Crystal  Space group  Theory  Result
C$_{13}$H$_{13}$Cl$_2$CuN$_3$OS  P-1, no. 2  r²SCAN+rVV10  3p orbital population per Cl atom (occupied states) 5.6; chlorine 3p band centre (filled states only, valence band top at zero) -2.37 eV
TlPdPuS3  Cmcm  DFT-r2SCAN  6s orbital population per Tl atom (occupied states) 1.8; E$_F$-referenced center of mass of the occupied Tl 6s partial DOS -4.69 eV; 6p orbital population per Tl atom (occupied states) 0.9; 4d orbital population per Pd atom (occupied states) 9.0; E$_F$-referenced center of mass of the occupied Pd 4d partial DOS -2.63 eV; 6d orbital population per Pu atom (occupied states) 2.5
Fe$_5$ZnO$_8$  I-4m2, no. 119  r²SCAN+U  3d orbital population per Zn atom (occupied states) 9.9; zinc 3d band centre (filled states only, valence band top at zero) -6.14 eV; 3d orbital population per Fe atom (occupied states) 5.8; iron 3d band centre (filled states only, valence band top at zero) -6.49 eV; 2p orbital population per O atom (occupied states) 5.2; oxygen 2p band centre (filled states only, valence band top at zero) -4.52 eV
PbSiO3  P2/c  DFT-r2SCAN  2p orbital population per O atom (occupied states) 5.1; oxygen 2p band centre (filled states only, valence band top at zero) -3.11 eV
RuFeLa$_2$Si$_2$  P-4m2, no. 115  DFT-r2SCAN  5d orbital population per La atom (occupied states) 2.3; E$_F$-referenced center of mass of the occupied La 5d partial DOS -2.01 eV; 4f orbital population per La atom (occupied states) 0.2; E$_F$-referenced center of mass of the occupied La 4f partial DOS -1.70 eV; 3d orbital population per Fe atom (occupied states) 7.0; E$_F$-referenced center of mass of the occupied Fe 3d partial DOS -1.59 eV
Ta$_4$GeC$_2$P  P-6m2, no. 187  DFT-r2SCAN  2p orbital population per C atom (occupied states) 3.3; E$_F$-referenced center of mass of the occupied C 2p partial DOS -5.28 eV; 3p orbital population per P atom (occupied states) 3.7; E$_F$-referenced center of mass of the occupied P 3p partial DOS -4.71 eV
C$_{16}$H$_{10}$ClCuN$_5$O  P-1, no. 2  r²SCAN+rVV10  2p orbital population per N atom (occupied states) 3.3; nitrogen 2p band centre (filled states only, valence band top at zero) -4.97 eV; 1s orbital population per H atom (occupied states) 0.7; hydrogen 1s band centre (filled states only, valence band top at zero) -6.44 eV; 3p orbital population per Cl atom (occupied states) 5.1; chlorine 3p band centre (filled states only, valence band top at zero) -4.01 eV
BaBSe3  P21/c  r²SCAN+rVV10  5p orbital population per Ba atom (occupied states) 6.0; barium 5p band centre (filled states only, valence band top at zero) -12.51 eV; 2p orbital population per B atom (occupied states) 2.3; 4p orbital population per Se atom (occupied states) 4.6; selenium 4p band centre (filled states only, valence band top at zero) -2.28 eV
AgLa$_2$CsS$_4$  Cmcm, no. 63  r²SCAN+rVV10  5p orbital population per Cs atom (occupied states) 6.0; cesium 5p band centre (filled states only, valence band top at zero) -7.58 eV; 4d orbital population per Ag atom (occupied states) 9.8; silver 4d band centre (filled states only, valence band top at zero) -3.41 eV; 5d orbital population per La atom (occupied states) 1.8; 4f orbital population per La atom (occupied states) 0.2
VCuRbTe$_3$  P2$_1$/m, no. 11  r²SCAN+rVV10  4p orbital population per Rb atom (occupied states) 6.0; rubidium 4p band centre (filled states only, valence band top at zero) -11.69 eV; 3d orbital population per Cu atom (occupied states) 9.8; copper 3d band centre (filled states only, valence band top at zero) -2.72 eV; 3d orbital population per V atom (occupied states) 3.8; vanadium 3d band centre (filled states only, valence band top at zero) -1.39 eV
EuBr$_2$  P4/n, no. 85  r²SCAN+rVV10  5d orbital population per Eu atom (occupied states) 1.2; 4f orbital population per Eu atom (occupied states) 7.0; europium 4f band centre (filled states only, valence band top at zero) -0.18 eV; 4p orbital population per Br atom (occupied states) 5.4; bromine 4p band centre (filled states only, valence band top at zero) -4.68 eV
Rb4RhAsCl12  P4/mmm  r²SCAN+rVV10  4p orbital population per Rb atom (occupied states) 6.0; E$_F$-referenced center of mass of the occupied Rb 4p partial DOS -9.44 eV; 4d orbital population per Rh atom (occupied states) 7.5; E$_F$-referenced center of mass of the occupied Rh 4d partial DOS -2.24 eV; 4s orbital population per As atom (occupied states) 1.0; E$_F$-referenced center of mass of the occupied As 4s partial DOS -10.63 eV